Simulation summary

PBE0-D3(BJ)//ωB97X-D3(BJ) predicts that the pre-reaction complex of the gas-phase protolysis WBr5 + (CH3)3CNH2 → W((CH3)3CNH)Br4 + HBr (spin-1/2 state) (remark: not checked against measurements; strong spin-orbit coupling is left out) has a ΔH(298 K) relative to separated reactants of -119.3 kJ mol⁻¹.
ωB97M-V//ωB97X-D3(BJ) predicts that the reactant-side complex (gas-phase protolysis, TaCl5 + PH3 → Ta(PH2)Cl4 + HCl) (spin-zero state) (remark: not checked against measurements) has a ΔH(298 K) relative to separated reactants of -59.4 kJ mol⁻¹.
PW6B95-D3(BJ)//ωB97X-D3(BJ) gives the reactant complex of the gas-phase protolysis Al(CH3O)2F + CH3OH → Al(CH3O)3 + HF (singlet) (remark: not checked against measurements) a ΔH(298 K) relative to separated reactants of -108.9 kJ mol⁻¹.
ωB97M-V//ωB97X-D3(BJ) predicts that the reactant complex of the gas-phase addition Mo((CH3)3CN)2Cl2 + CH3OH → Mo((CH3)3CNH)((CH3)3CN)(CH3O)Cl2 (singlet) (remark: not checked against measurements) has a ΔH(298 K) relative to separated reactants of -52.8 kJ mol⁻¹.
PW6B95-D3(BJ)//ωB97X-D3(BJ) gives the reactant complex of the gas-phase protolysis In(CH3O)2(CH3) + CH3OH → In(CH3O)3 + CH4 (singlet) (remark: not checked against measurements) a ΔH(298 K) relative to separated reactants of -67.0 kJ mol⁻¹.
PBE0-D3(BJ)//ωB97X-D3(BJ) gives the gas-phase RuCl4···SiH(CH3)3 adduct formed prior to ligand exchange to RuHCl3 and SiCl(CH3)3 (spin-zero state) (remark: not checked against measurements; a ground state's spin is unsure) a ΔH(298 K) relative to separated reactants of -52.2 kJ mol⁻¹.
ωB97M-V//ωB97X-D3(BJ) predicts that the post-reaction complex of the gas-phase protolysis SiH3N(CH3)2 + H2O2 → SiH3OOH + HN(CH3)2 (spin-zero state) (remark: not checked against measurements) has a ΔH(298 K) relative to separated reactants of -72.5 kJ mol⁻¹.
ωB97M-V//ωB97X-D3(BJ) gives the reactant complex (RC) of MoO2I2 + HN(CH3)2 → MoO2(N(CH3)2)I + HI, a gas-phase protolysis (spin-zero state) (remark: not checked against measurements) a ΔH(298 K) relative to separated reactants of -86.1 kJ mol⁻¹.
PW6B95-D3(BJ)//ωB97X-D3(BJ) predicts that the reactant-side complex (gas-phase protolysis, In(OH)F2 + H2O → In(OH)2F + HF) (spin-zero state) (remark: not checked against measurements) has a ΔH(298 K) relative to separated reactants of -82.0 kJ mol⁻¹.
PW6B95-D3(BJ)//ωB97X-D3(BJ) (ωB97X-V for some structures) gives the product complex of the gas-phase ligand exchange NiCl2 + Al(N(CH3)2)3 → Ni(N(CH3)2)Cl + Al(N(CH3)2)2Cl (triplet) (remark: not checked against measurements) a ΔH(298 K) relative to separated reactants of -234.5 kJ mol⁻¹.
PW6B95-D3(BJ)//ωB97X-D3(BJ) predicts that the reactant-side complex (gas-phase protolysis, Ti(CH3O)2Br2 + CH3OH → Ti(CH3O)3Br + HBr) (spin-zero state) (remark: not checked against measurements) has a ΔH(298 K) relative to separated reactants of -49.1 kJ mol⁻¹.
PW6B95-D3(BJ)//ωB97X-D3(BJ) predicts that the product complex of the gas-phase reaction Hf(MeCp)2(CH3)2 + SiH(NH2)3 → HfH(MeCp)2(CH3) + Si(CH3)(NH2)3 (singlet; second reactant: a molecular model of a hydride on nitride; surface modeled: silicon nitride) (remark: not checked against measurements) has a ΔH(298 K) relative to separated reactants of -59.8 kJ mol⁻¹.
r2SCAN-D4//ωB97X-D3(BJ) gives the reactant complex of the gas-phase oxidative addition Ir(Me-amd)(CO) + CH3OH → IrH(Me-amd)(CH3O)(CO) (singlet; Me-amd: N,N'-dimethylacetamidinate) (remark: not checked against measurements) a ΔH(298 K) relative to separated reactants of -115.3 kJ mol⁻¹.
ωB97M-V//ωB97X-D3(BJ) gives the entrance-channel complex of the gas-phase RhCl(CO) + HBr → RhHBrCl(CO) oxidative addition (S = 1) (remark: not checked against measurements) a ΔH(298 K) relative to separated reactants of -45.0 kJ mol⁻¹.
r2SCAN-D4//ωB97X-D3(BJ) predicts that the reactant complex of the gas-phase ligand exchange Ta((CH3)3CN)(N(CH3)2)3 + Al(CH3)2Cl → Ta((CH3)3CN)(N(CH3)2)2Cl + Al(N(CH3)2)(CH3)2 (spin-zero state) (remark: not checked against measurements) has a ΔH(298 K) relative to separated reactants of -151.8 kJ mol⁻¹.
ωB97M-V//ωB97X-D3(BJ) predicts that the reactant-side complex (gas-phase protolysis, BCl3 + CH3C(O)OH → BCl2OC(CH3)(O) + HCl) (spin-zero state) (remark: not checked against measurements) has a ΔH(298 K) relative to separated reactants of -58.8 kJ mol⁻¹.
PBE0-D3(BJ)//ωB97X-D3(BJ) predicts that the reactant complex of the gas-phase protolysis Rh(acac)(cod) + CH3CH(CH3)OH → Rh(CH3CH(CH3)O)(cod) + Hacac (singlet; Hacac: acetylacetone (enol), acac: acetylacetonate, cod: 1,5-cyclooctadiene) (remark: not checked against measurements) has a ΔH(298 K) relative to separated reactants of -33.1 kJ mol⁻¹.
PBE0-D3(BJ)//ωB97X-D3(BJ) gives the reactant-side complex (gas-phase protolysis, InCl2F + HCl → InCl3 + HF) (spin-zero state) (remark: not checked against measurements) a ΔH(298 K) relative to separated reactants of -44.0 kJ mol⁻¹.
ωB97M-V//ωB97X-D3(BJ) gives the reactant complex of the gas-phase abstraction Rh(EtCp)(CO)2 + O → Rh(cyclo[C(CHCH3)CHCHCHCH])(CO)2 + OH (S = 1) (remark: not checked against measurements) a ΔH(298 K) relative to separated reactants of -63.6 kJ mol⁻¹.
r2SCAN-D4//ωB97X-D3(BJ) predicts that the reactant complex of the gas-phase oxygen transfer Cu(hfac) + N2O → CuO(hfac) + N2 (singlet; hfac: hexafluoroacetylacetonate) (remark: not checked against measurements) has a ΔH(298 K) relative to separated reactants of -102.6 kJ mol⁻¹.
PW6B95-D3(BJ)//ωB97X-D3(BJ) gives the entrance-channel complex of the gas-phase RuH2(PF3)3 + CH3CH2I → RuH2(C2H5)I(PF3)3 oxidative addition (spin-zero state) (remark: not checked against measurements) a ΔH(298 K) relative to separated reactants of -109.3 kJ mol⁻¹.
r2SCAN-D4//ωB97X-D3(BJ) gives the reactant complex of the gas-phase protolysis WHCp2I + HI → WCp2I2 + H2 (singlet) (remark: not checked against measurements) a ΔH(298 K) relative to separated reactants of -23.8 kJ mol⁻¹.
r2SCAN-D4//ωB97X-D3(BJ) gives an intermediate of the gas-phase ligand exchange Pt(acac)2 + SiCl4 → Pt(acac)Cl + SiCl3OC(CH3)(CHC(CH3)(O)) (singlet, with both the old and the new bonds; acac: acetylacetonate) (remark: not checked against measurements) a ΔH(298 K) relative to separated reactants of 47.3 kJ mol⁻¹.
ωB97M-V//ωB97X-D3(BJ) predicts that the reactant-side complex (gas-phase protolysis, AlCl2F + HCl → AlCl3 + HF) (spin-zero state) (remark: not checked against measurements) has a ΔH(298 K) relative to separated reactants of -41.0 kJ mol⁻¹.
PBE0-D3(BJ)//ωB97X-D3(BJ) gives the reactant complex of the gas-phase protolysis Rh(EtCp)(chd) + HCOOH → Rh(HCOO)(chd) + EtCpH (singlet; EtCpH: 1-ethylcyclopentadiene, chd: 1,3-cyclohexadiene) (remark: not checked against measurements) a ΔH(298 K) relative to separated reactants of -30.6 kJ mol⁻¹.
r2SCAN-D4//ωB97X-D3(BJ) gives an intermediate of the gas-phase ligand exchange Ir(hfac)(CO)2 + Si2H6 → IrH(CO)2 + CF3C(O)CHC(CF3)OSiH2SiH3 (singlet, whose only reacting bonds are the old Ir-O and the new Ir-H; hfac: hexafluoroacetylacetonate) (remark: not checked against measurements) a ΔH(298 K) relative to separated reactants of -45.9 kJ mol⁻¹.
PBE0-D3(BJ)//ωB97X-D3(BJ) predicts that an intermediate in the gas-phase protonolysis reaction PtF6 + CH3SH → Pt(CH3S)F5 + HF (triplet, whose only reacting bonds are the old Pt-F and the new H-F) (remark: not checked against measurements; strong spin-orbit coupling is left out) has a ΔH(298 K) relative to separated reactants of -238.0 kJ mol⁻¹.
PW6B95-D3(BJ)//ωB97X-D3(BJ) gives the gas-phase YCl3···SiH2I2 adduct formed prior to ligand exchange to YCl2I and SiH2ClI (spin-zero state) (remark: not checked against measurements) a ΔH(298 K) relative to separated reactants of -74.9 kJ mol⁻¹.
PBE0-D3(BJ)//ωB97X-D3(BJ) gives the product complex of the vapor-phase ligand redistribution MoO2I2 + Al(C2H5)3 → MoO2(C2H5)I + Al(C2H5)2I (spin-zero state) (remark: not checked against measurements) a ΔH(298 K) relative to separated reactants of -159.4 kJ mol⁻¹.
PBE0-D3(BJ)//ωB97X-D3(BJ) gives the product complex of the gas-phase abstraction Al(CH3CH(CH3)O)(CH3)2 + O → Al(CH3C(CH3)O)(CH3)2 + OH (S = 1) (remark: not checked against measurements) a ΔH(298 K) relative to separated reactants of -270.1 kJ mol⁻¹.
PBE0-D3(BJ)//ωB97X-D3(BJ) predicts that the reactant complex of the gas-phase reaction Hf(CH3O)(MeCp)2(CH3) + HOSiH2OSiH2OH → Hf(OSiH2OSiH2OH)(CH3O)(MeCp)(CH3) + MeCpH (singlet; path: direct proton transfer from the second OH; second reactant: a molecular model of a pair of neighbouring silanols; surface modeled: silica; MeCpH: 1-methylcyclopentadiene) (remark: not checked against measurements) has a ΔH(298 K) relative to separated reactants of -59.3 kJ mol⁻¹.
r2SCAN-D4//ωB97X-D3(BJ) predicts that the reactant-side complex (gas-phase protolysis, Sc(CH3O)Br2 + CH3OH → Sc(CH3O)2Br + HBr) (spin-zero state) (remark: not checked against measurements) has a ΔH(298 K) relative to separated reactants of -122.7 kJ mol⁻¹.